Formula; Symmetry; Case; Theory; Result
YTaN2O; Pmc2_1; -; r2SCAN meta-GGA; "calculated density 8.270 g/cm^3; mean nearest-neighbor separation 2.030 Å; lattice constant a 3.959 Å; unit-cell edge length b 5.566 Å; cell length c 5.720 Å; mean distance d_avg of the 6 nearest atoms from the Y site 2.448 Å"
Cs3Tl2InO6; C2/m; -; r2SCAN meta-GGA; "calculated density 7.891 g/cm^3; mean nearest-neighbor separation 2.452 Å; lattice constant a 6.072 Å; unit-cell edge length b 10.52 Å; cell length c 7.004 Å; angle between the a and c axes of the conventional cell 106.8 degrees"
Mg2Zn4Se4STe; P1; -; r2SCAN meta-GGA; "calculated density 4.478 g/cm^3; mean nearest-neighbor separation 2.445 Å; lattice constant a 6.671 Å; unit-cell edge length b 7.089 Å; cell length c 7.104 Å; mean separation ⟨d⟩ between sulfur and its 4 closest neighbors 2.401 Å"
Pt2CuAg5; I4/mmm; -; r2SCAN meta-GGA; "calculated density 12.89 g/cm^3; mean nearest-neighbor separation 2.804 Å; lattice constant a 5.607 Å; cell length c 8.139 Å; mean separation ⟨d⟩ between copper and its 12 closest neighbors 2.828 Å; mean separation ⟨d⟩ between silver and its 12 closest neighbors 2.828 Å"
ZrNbRuC; P-6m2; -; r2SCAN meta-GGA; "calculated density 8.444 g/cm^3; mean nearest-neighbor separation 2.364 Å; lattice constant a 3.146 Å; cell length c 13.64 Å; mean distance d_avg of the 12 nearest atoms from the Ru site 2.956 Å"
SrAu2SiS3Se; P1; -; DFT (PBEsol); "calculated density 6.067 g/cm^3; mean nearest-neighbor separation 2.319 Å; lattice constant a 6.203 Å; unit-cell edge length b 6.237 Å; cell length c 6.357 Å; mean distance d_avg of the 5 nearest atoms from the Au site 2.756 Å"
Sr2La4Pd3Pt3; I4/mmm; -; r2SCAN meta-GGA; "calculated density 9.094 g/cm^3; mean nearest-neighbor separation 3.115 Å; lattice constant a 5.205 Å; cell length c 22.04 Å; mean distance d_avg of the 14 nearest atoms from the Sr site 3.486 Å"
CsNaPdO2; C2/m; -; DFT (PBEsol); "calculated density 5.186 g/cm^3; mean nearest-neighbor separation 2.270 Å; lattice constant a 10.85 Å; unit-cell edge length b 5.897 Å; cell length c 6.057 Å; angle between the a and c axes of the conventional cell 103.3 degrees"
GeBiSe3; P-31m; -; r2SCAN+D3(BJ); "calculated density 6.153 g/cm^3; mean nearest-neighbor separation 2.490 Å; lattice constant a 6.864 Å; cell length c 6.859 Å; average distance between each Se atom and its closest neighbour 2.369 Å"
BaSrLa2Zn4Si4; C2/m; -; r2SCAN meta-GGA; "calculated density 5.066 g/cm^3; mean nearest-neighbor separation 2.744 Å; lattice constant a 19.75 Å; unit-cell edge length b 4.255 Å; cell length c 7.368 Å; angle between the a and c axes of the conventional cell 111.9 degrees"
NiAlGe; F-43m; uniaxial strain ε = +0.8% along [110]; r2SCAN meta-GGA; "calculated density 5.998 g/cm^3; mean nearest-neighbor separation 2.420 Å; shortest center-to-vertex distance in the Ni coordination polyhedron 2.420 Å; longest Ni bond length in the first coordination shell 2.428 Å; average strain perpendicular to the loading direction -0.224 %"
MgAu2Al; Fm-3m; -; r2SCAN meta-GGA; "calculated density 11.13 g/cm^3; mean nearest-neighbor separation 2.783 Å; lattice constant a 6.428 Å; mean distance d_avg of the 8 nearest atoms from the Mg site 2.783 Å"